DFT results

Calculations on a surface O atom (bonded to 3 In, and to Hf of the adsorbate; 0.4 Å below the adsorbate-free surface's top heavy atom) beside intact adsorbed Hf(NMe2)4 on In2O3(111) (bixbyite, clean surface) (coverage 0.56 per nm²) with r²SCAN ΔSCF on r²SCAN+rVV10 geometries (remark: its lab check passed, but had no case like this) yield an O 1s BE (vs. E_vac of the adsorbate-free surface, one-point calibration to experiment) of 535.12 eV, a ΔBE(O 1s) vs. the substrate peak of 0.18 eV, an initial-state part of BE(O 1s) − BE(substrate O 1s) of 0.05 eV and a relaxation contribution to the O 1s chemical shift with respect to the substrate peak of 0.13 eV.
With HSE06 hybrid DFT, we obtain for Al on Ga's site next to Zn on Ga's site in beta-Ga2O3 [C2/m] (charge 0, spin 1/2, on the Ga site with 4 O at a mean 1.84 Å and the Ga site with 6 O at a mean 2.00 Å, about C1 symmetry, nucleus: Ga with 4 O at 1.83 to 1.86 Å, 3.22 Å from the atom with the most spin) (remark: the isotropic part lacks core polarization) a ⁶⁹Ga isotropic hyperfine coupling of -22.5 MHz and an anisotropic part (A∥ − a_iso)/2 of the ⁶⁹Ga hyperfine interaction of 0.59 MHz.